AuLaSe2 (#58) (-4.5% isotropic strain within the (010) plane) was studied in hybrid DFT (HSE06), where its volume equals 28 Å³ per atom. Ta2AsP (Imm2) was studied in LAK, where its DOS within ~0.2 eV of EF equals 0.120 states/eV per atom. BiNY2 (#129) was studied in PET-MAD-S 1.6 (machine-learned potential), where its ΔHf equals -1.5 eV atom⁻¹. Within DFT-PBEsol, AlGaSe3SrTe (#39) is found to have a static k value of 11.